| Formula | Case | Method | Remark | Result |
|---|---|---|---|---|
| α-cristobalite SiO2(101) with 4.9 single silanols per nm² | reaction Ru(chd)(CO)3 → Ru(chd)(CO)2* + CO (neutral ligand's displacement; chd = 1,3-cyclohexadiene), 1.63 nm² cell | transition-state theory on r2SCAN+rVV10 | not checked against measurements | log k (base 10, s⁻¹) referenced to the adsorbed state, T = 100 °C -6.7; log k (base 10, s⁻¹) referenced to the adsorbed state, T = 200 °C -2.3; log k (base 10, s⁻¹) referenced to the adsorbed state, T = 300 °C 0.5; log k (base 10, s⁻¹) referenced to the adsorbed state, T = 400 °C 2.5 |
| H-Si(110) surface | reaction Ga(CH3)3(g) + H* → Ga(CH3)2* + CH4(g) (exchange with a surface group; the two bonds swap partners) at a surface Si atom, simulation box cross-sectional area: 1.25 nm2 | transition-state theory on rev-vdW-DF2//r2SCAN+rVV10 | not checked against measurements | decadic logarithm of the unimolecular rate constant (s⁻¹) for reaction of the adsorbed complex at 800 °C 6.2; decadic logarithm of the unimolecular rate constant (s⁻¹) for reaction of the adsorbed complex at 1000 °C 7.1 |
| strained Si$_{0.5}$Ge$_{0.5}$(001)-(2×1):H, lattice-matched in plane to Si (−2.0%), with the reaction site excluded from the H coverage | reaction Si2H6(g) → SiH3* + SiH3* (dissociative adsorption) at the two atoms of one dimer (bare Si and bare Si), slab model with a 2.36 nm² lateral cell | transition-state theory on HSE06-D3(BJ)//r2SCAN+rVV10 | r2SCAN+rVV10 missed its lab check on barriers; a lower path may exist; one random arrangement of the alloy | log k (base 10, s⁻¹) referenced to the adsorbed state, T = 800 °C 9.3; log k (base 10, s⁻¹) referenced to the adsorbed state, T = 1000 °C 9.7 |